r2SCAN+rVV10 predicts that amorphous HfO2 with 6.7 OH per nm², after adsorbing 3.3 HCl per nm² (1.20 nm² cell) (remark: a rebuilt layer, which a real surface needn't reach; from a provisional projection; one patch of a glass that a learned potential made) has a mean H-O ICOHP (added H bonded to 1 O) of -8.94 eV and a mean H-O bond order ICOBI (added H bonded to 1 O) of 0.71.
r2SCAN+rVV10 gives an otherwise bare In2O3(111) slab in the bixbyite structure carrying 1.7 adsorbed HBr per nm² (surface area of 1.78 nm² per cell) (remark: from a provisional projection) a mean H-O ICOHP (added H bonded to 1 O) of -9.30 eV and a mean H-O bond order ICOBI (added H bonded to 1 O) of 0.82.